Calculated properties

Formula, Case, Method, Remark, Result
clean Si(100)-p(2×2) asymmetric-dimer surface after addition of 13.5 F/nm², "one impact of a neutral 5 eV H atom, normally incident, aim offset 0.1 Å from the highest Si atom, line passing F (0.8 Å above the top) at 1.30 Å and F (0.6 Å above the top) at 1.50 Å, slab 0 K, depth origin at the host's highest atom, increasing downward, negative above", r²SCAN molecular dynamics, "one trajectory, not a mean", projectile depth at 0.3 fs -3.34 Å; projectile depth at 2.3 fs -2.71 Å; projectile depth at 4.4 fs -2.08 Å; projectile depth at 6.8 fs -1.40 Å; projectile depth at 8.9 fs -1.10 Å; projectile depth at 10.5 fs -1.30 Å
CH3CH2I adsorbate on Ir(111) with a preadsorbed Me-amd density of 2.5 nm⁻², "1.61 nm² cell, Me-amd: N,N'-dimethylacetamidinate", rev-vdW-DF2, -, adsorbate net charge from Bader charge analysis 0.16 e; Δφ on adsorption -0.16 eV; highest harmonic vibrational frequency of the adsorbate 3048 cm^-1
"SiO2 (amorphous, surface OH: 4.1 nm⁻²)", "band of the O-H stretch of hydrogen-bonded OH bonded to Si (the higher in wavenumber of 2 such; one mode per cell) at the reacting site before the step O-H* + O-MoCl4* → (O)2MoCl3* + HCl (earlier: MoCl5 binds at O-H and loses Cl as HCl), 1.5 nm² supercell", rev-vdW-DF2, "not checked against measurements; one small patch, and a learned potential made the glass", IIR per cell (E ⊥ surface) 4.7 km/mol
"hydroxylated m-ZrO2(-111), 2.3 terminal OH, 2.3 bridging OH and 2.3 H2O nm⁻²", "etch step HBr(g) → Br (on 1 Zr) + H (on 1 O) (HBr splitting its H-Br bond, starting over Zr and O), 1.33 nm² supercell", r²SCAN+rVV10, -, scissile Br–H bond length in the transition structure 1.43 Å; ν_imag(TS) (lower bound) 275 cm^-1
monoclinic hafnium(IV) oxide, "Sc–H complex (Sc_Hf–H_i), minimum-energy configuration at every charge state", HSE06, not checked against measurements, "Ω_rel at q = 0 0.1 Å³; strain derivative of the formation energy in charge state 0 under tensile biaxial strain in the (001) plane -43 meV/%; slope of defect formation energy vs. axial tensile strain, uniaxial stress in the [100] direction, q = 0 -19 meV/%"
gas-phase ligand exchange Sn(N(CH3)2)4 + Zn(C2H5)2 → Sn(N(CH3)2)3(C2H5) + Zn(N(CH3)2)(C2H5), -, ωB97X-D3(BJ), -, "Sn-C distance (new bond, first product) 2.13 Å; Mayer's bond order for the new tin-carbon bond in the first-listed product 1.03; q_Hirshfeld(Sn) in product 1 0.62 e; Zn-N distance (new bond, second product) 1.82 Å; BO_Mayer(Zn–N) of the new bond in product 2 0.98; Hirshfeld atomic charge of Zn in the second reaction product 0.50 e"
aluminium nitride, "Co atom occupying an Al lattice site, charge -2, spin 1, about C1 symmetry, nucleus: N with 3 Al at 1.81 to 1.82 Å and 1 Co at 2.11 Å, 2.11 Å from the atom with the most spin", PBEsol on HSE06 geometries, -, ¹⁴N Fermi contact hyperfine constant 2.24 MHz; ¹⁴N anisotropic hyperfine constant b (A∥ = a + 2b) 1.03 MHz; atomic spin population (Voronoi partitioning) 0.028 electrons
the reaction Mo((CH3)3CN)2Cl2* → Mo((CH3)3CN)Cl2* + (CH3)3CN* on Mo(110) precovered with 5.7 CH3 per nm², 1.75 nm² cell, rev-vdW-DF2, "this method missed its lab check on clean surfaces' barriers; the barrier may be too high, as the path starts above the reactants' lowest state", "Ea,app (from the gas-phase reactant) -1.62 eV; ΔETS relative to the clean surface (gas-phase reference for both) 3.48 eV"